Calculated properties

Crystal; Case; Method; Remark; Result
ferroelectric Pca2_1 Hf0.5Zr0.5O2(001) film sandwiched between O-terminated IrO2(100) electrodes under short-circuit conditions; 8 cation planes thick, ordered alloy, rutile IrO2 strained to fit the film, abrupt single-domain model, polarization counted from cubic fluorite, with 1/2 O removed for each outermost cation at its top interface, at the top electrode; PBEsol with a finer k-mesh on r2SCAN+rVV10 geometries; "the same calculation in r2SCAN+rVV10 missed its lab check; an electrode reconstructed; includes any change in the interface's bonding"; change in electron Schottky barrier height on polarization reversal (P away from minus toward the electrode) 0.59 eV
ferroelectric Pca2_1 Hf0.5Zr0.5O2(001) film sandwiched between Ti-terminated TiN(111) electrodes under short-circuit conditions; 8 cation planes thick, ordered alloy, rock-salt TiN strained to fit the film, abrupt single-domain model, polarization counted from cubic fluorite, with Al in place of the metal of the electrode's first plane at its top interface, at the bottom electrode; PBEsol on r2SCAN+rVV10 geometries; "the same calculation in r2SCAN+rVV10 missed its lab check; electrons in the film probably pin an interface's barrier; includes any change in the interface's bonding"; change in electron Schottky barrier height on polarization reversal (P away from minus toward the electrode) 0.52 eV
metal-ferroelectric-metal stack of (111)-oriented Pca2_1 Hf0.5Zr0.5O2 and Ir(111) electrodes at zero bias; 6 cation planes thick, ordered alloy, fcc Ir strained to fit the film, abrupt single-domain model, polarization counted from cubic fluorite, with 1/2 F added for each outermost cation at its top interface, at the top electrode; TASK on r2SCAN+rVV10 geometries; "the same calculation in r2SCAN+rVV10 missed its lab check; includes any change in the interface's bonding"; change in electron Schottky barrier height on polarization reversal (P away from minus toward the electrode) -0.16 eV
FE Hf0.5Zr0.5O2(001) (Pca2_1) between Si-terminated CoSi2(001) plates with no voltage across them; 8 cation planes thick, ordered alloy, fluorite-type CoSi2 strained to fit the film, abrupt single-domain model, polarization counted from cubic fluorite, with 1/2 N added for each outermost cation at its top interface, at the bottom electrode; PBEsol on r2SCAN+rVV10 geometries; "the same calculation in r2SCAN+rVV10 missed its lab check; the electrode is strained by up to 5.1%; includes any change in the interface's bonding"; change in electron Schottky barrier height on polarization reversal (P away from minus toward the electrode) -0.08 eV
ferroelectric Pca2_1 Hf0.5Zr0.5O2(001) film sandwiched between O-terminated RuO2(100) electrodes under short-circuit conditions; 8 cation planes thick, ordered alloy, rutile RuO2 strained to fit the film, abrupt single-domain model, polarization counted from cubic fluorite, with 1/2 O removed and 1/2 F added for each outermost cation at its top interface, at the bottom electrode; PBEsol with a finer k-mesh on r2SCAN+rVV10 geometries; "the same calculation in r2SCAN+rVV10 missed its lab check; an electrode reconstructed; sensitive to spin; includes any change in the interface's bonding"; change in electron Schottky barrier height on polarization reversal (P away from minus toward the electrode) 1.45 eV
Mo/o-Hf0.5Zr0.5O2/Mo stack in short circuit ((001)-oriented Pca2_1 film, (110)-oriented metal); 8 cation planes thick, ordered alloy, bcc Mo strained to fit the film, abrupt single-domain model, polarization counted from cubic fluorite, with 1/2 O added for each outermost cation at its top interface, at the bottom electrode; PBEsol on r2SCAN+rVV10 geometries; "the same calculation in r2SCAN+rVV10 missed its lab check; includes any change in the interface's bonding"; change in electron Schottky barrier height on polarization reversal (P away from minus toward the electrode) 0.06 eV
short-circuited metal-insulator-metal stack (metal: Mo(110), insulator: wurtzite Al0.67Sc0.33N(0001)); 8 cation planes thick, ordered alloy with zigzag chains of the rarer cation, bcc Mo strained to fit the film, abrupt single-domain model, with Ru in place of the metal of the electrode's first plane at its top interface, at the top electrode; TASK on r2SCAN+rVV10 geometries; "the same calculation in r2SCAN+rVV10 missed its lab check; an electrode reconstructed; includes any change in the interface's bonding"; change in electron Schottky barrier height on polarization reversal (P away from minus toward the electrode) 0.32 eV
a shorted capacitor of wurtzite Al0.67Sc0.33N (0001) on Al(111) and under Ru(0001); 8 cation planes thick, ordered alloy with zigzag chains of the rarer cation, fcc Al and hcp Ru strained to fit the film, abrupt single-domain model, at the bottom electrode; TASK on r2SCAN+rVV10 geometries; "the same calculation in r2SCAN+rVV10 missed its lab check; an electrode reconstructed; includes any change in the interface's bonding"; change in electron Schottky barrier height on polarization reversal (P away from minus toward the electrode) 0.00 eV
Ru/o-ZrO2/Ru stack in short circuit ((111)-oriented Pca2_1 film, (0001)-oriented metal); 6 cation planes thick, hcp Ru strained to fit the film, abrupt single-domain model, polarization counted from cubic fluorite, with 1/2 O removed and 1/2 N added for each outermost cation at its top interface, at the bottom electrode; r2SCAN+rVV10; "this method missed its lab check; includes any change in the interface's bonding"; "change in electron Schottky barrier height on polarization reversal (P away from minus toward the electrode) -0.28 eV; λ_eff -0.037 angstrom"
wurtzite-type AlN(0001) capacitor with Ti-terminated TiN(111) electrodes at zero bias; 8 cation planes thick, rock-salt TiN strained to fit the film, abrupt single-domain model, with 2/3 N added for each outermost cation at its top interface, at the bottom electrode; r2SCAN+rVV10; "this method missed its lab check; an electrode reconstructed; includes any change in the interface's bonding"; "change in electron Schottky barrier height on polarization reversal (P away from minus toward the electrode) -0.42 eV; λ_eff -0.014 angstrom"
ferroelectric orthorhombic (Pca2_1) HfO2 (001) film sandwiched between short-circuited VO2-terminated SrVO3(001) electrodes; film of 8 cation planes, cubic perovskite SrVO3 strained to match the film, sharp interfaces with a single domain, polarization referenced to cubic fluorite; spin-polarized r2SCAN+rVV10 on geometries relaxed without spin; "the same calculation in r2SCAN+rVV10 missed its lab check; the electrode is strained by up to 7.2%; an electrode reconstructed; sensitive to spin; includes any change in the interface's bonding"; change in electron Schottky barrier height on polarization reversal (P away from minus toward the electrode) -0.97 eV
wurtzite-type Zn0.67Mg0.33O(0001) capacitor with C-terminated TiC(111) electrodes at zero bias; 8 cation planes across the film, ordered cation sublattice with zigzag chains of the minority species, film's in-plane lattice imposed on NaCl-type TiC, no domain walls; r2SCAN+rVV10; "this method missed its lab check; the electrode is strained by up to 6.1%; an electrode reconstructed; an interface reacted; includes any change in the interface's bonding"; "change in electron Schottky barrier height on polarization reversal (P away from minus toward the electrode) 1.18 eV; λ_eff 0.068 angstrom"